Computed values

Within r2SCAN+rVV10, bare SrO-terminated tetragonal SrTiO3(001) after adsorption of 14.9 HF per nm² (1.21 nm² supercell) (remark: a rebuilt layer, which a real surface needn't reach; from a provisional projection) is found to have a mean H-O ICOHP (added H bonded to 1 O) of -9.23 eV and a mean H-O bond order ICOBI (added H bonded to 1 O) of 0.73. the first transition state in the aqueous cleavage of the Ge-O bond of Ge(OGeH3)(OH)2-OGeH3 (a cluster model of GeO2) by H3PO4 (3 further explicit waters, etchant at 1 mol/L, associative path; at this point: Ge-O forms and H transfer) was studied in ωB97M-V/SMD//B3LYP-D4, where its Ge-O Wiberg bond order (bond to the leaving group) equals 0.73, its intrinsic atomic orbital charge on the central Ge equals 1.72 e, its intrinsic atomic orbital charge on the leaving O equals -0.91 e and its Ge-O Wiberg bond order (forming bond) equals 0.39. Cr diffusing by the vacancy mechanism in molybdenum phosphide (space group P-6m2) (replacing molybdenum, with a molybdenum-site vacancy as its partner) was studied in DFT-r2SCAN (remark: not checked against measurements), where its solute-vacancy binding energy (positive if they attract) equals 0.02 eV. Within DFT-HSE06, La on Hf's site next to Ti on Hf's site in HfSiO4 (space group I41/amd) (charge +1, spin 1, about C1 symmetry, nucleus: O with 1 Si at 1.65 Å and 2 Hf at 2.15 to 2.30 Å, 2.23 Å from the atom with the most spin) is found to have a principal ¹⁷O hyperfine value (smallest in size) of -0.60 MHz, a principal ¹⁷O hyperfine value (middle in size) of -1.24 MHz, a principal ¹⁷O hyperfine value (largest in size) of -76.9 MHz and a core-polarization part of the isotropic ¹⁷O hyperfine coupling of 21.3 MHz. A Ga atom (bonded to 4 O; 3.17 Å from the defect) at interstitial H (charge +1; as a hydroxyl; nearest metals Ga at 2.4 Å, Zn at 2.6 Å, Zn at 2.9 Å, Ga at 3.2 Å and Zn at 3.2 Å) in amorphous Ga-Zn oxide (Ga:Zn = 1:1) was studied in LAK on r2SCAN geometries (remark: such values missed their lab check; a learned potential made the glass; includes a lasting rearrangement of the glass), where its quadrupole coupling C_Q of ⁷¹Ga equals -14.6 MHz. Within DFT-HSE06, a Cu_i-In_Hf pair in monoclinic hafnium oxide (space group P21/c) (charge +1, spin 1/2, about C1 symmetry, nucleus: O with 1 Cu at 1.91 Å and 3 Hf at 2.13 to 2.20 Å, 1.91 Å from the atom with the most spin) is found to have an isotropic ¹⁷O hyperfine coupling a of -32.2 MHz, an axial ¹⁷O hyperfine coupling b (A∥ = a + 2b) of -15.9 MHz, a quadrupole coupling eQVzz/h of ¹⁷O of -3.03 MHz, a field-gradient asymmetry η of 0.53, a net spin on the atom (in its Voronoi cell) of 0.086 electrons and a net s spin on the atom (in its PAW sphere) of 0.004 electrons. a single cobalt adatom at an A-type step, with its square microfacet, on Au(111) was studied in transition-state theory on RPBE with r2SCAN+rVV10's prefactor (remark: the same calculation in r2SCAN+rVV10 missed its lab check on barriers), where its rate per path of descending the step by a hop (25 °C) equals 1.4e+06 s⁻¹, its rate per path of descending the step by a hop (100 °C) equals 2.6e+07 s⁻¹, its rate per path of descending the step by a hop (250 °C) equals 7.5e+08 s⁻¹ and its rate per path of descending the step by a hop (400 °C) equals 4.8e+09 s⁻¹. The reaction N-H* + AlMe2Cl → N-AlMe2* + HCl (first ligand exchange) on β-Si3N4(0001) with NH2 at 6.0 × 10¹⁴ cm⁻² and NH at 6.0 × 10¹⁴ cm⁻² (cell area 1.50 nm²) was studied in RPBE//r2SCAN+rVV10 (remark: r2SCAN+rVV10 missed its lab check on barriers; the saddle may be that of another motion), where its activation barrier (from the adsorbed state) equals 1.68 eV, its transition-state energy (relative to the separated reactants) equals 0.88 eV, its reverse barrier (from an intermediate) equals 0.17 eV and its overall barrier (largest rise from any state to a later one, desorption included) equals 1.68 eV.